With PBEsol, we obtain for a neutral Cu vacancy in MgCu2GeSe4 (space group I-42m) (32-atom cell, from the pure elements) a defect formation enthalpy ΔHf of 0.47 eV.

With PBEsol, we obtain for a neutral vacancy on the Si sublattice (site 1 of 3) in Ge4Si3 (space group No. 119) (70-atom cell, Si-rich) (remark: doubtful) a defect formation enthalpy ΔHf of 2.92 eV.

With SevenNet-l3i5 (machine-learned potential), we obtain for a neutral Sc-on-Co antisite (next to 6 Co, 1 Sc and 7 Ti) in Co6Ti5Sc (space group No. 71) (24-atom cell, from the pure elements) a defect formation enthalpy ΔHf of 1.41 eV.

Calculations on a neutral vacancy on the Nb sublattice in Co4NbZr (space group No. 216) (24-atom cell, from the pure elements) with r2SCAN yield a defect formation enthalpy ΔHf of 1.06 eV.